DFT results

r2SCAN+U run on tetragonal Ba3VO5 in I4/mcm finished: mean Bader charge (Ba) = 1.55 e, mean Bader charge (V) = 2.02 e, mean Bader charge (O) = -1.33 e
DFT-r2SCAN run on hexagonal LaHTe in P-6m2 finished: electrons per atom (filled shells, La 5d) = 2.0, electrons per atom (filled shells, La 4f) = 0.2, band centre from the valence band top (filled shells, La 4f) = -0.92 eV, electrons per atom (filled shells, H 1s) = 1.2, band centre from the valence band top (filled shells, H 1s) = -2.08 eV, electrons per atom (filled shells, Te 5s) = 1.7
DFT-r2SCAN run on hexagonal CaMgGa4 in P-6m2 (remark: metallic, and in good metals electrons carry most of the heat) finished: bulk over shear modulus = 1.67, longitudinal sound speed = 4.64 km/s, transverse sound speed = 2.68 km/s, mean sound speed = 2.98 km/s, Debye temperature = 329 K, minimum lattice thermal conductivity = 0.77 W/(m K)
r2SCAN+rVV10 run on monoclinic SnSbP in Cm finished: colour CIELAB (L*) = 83, colour CIELAB (a*) = 0.00, colour CIELAB (b*) = 1, colour CIELAB (C*) = 1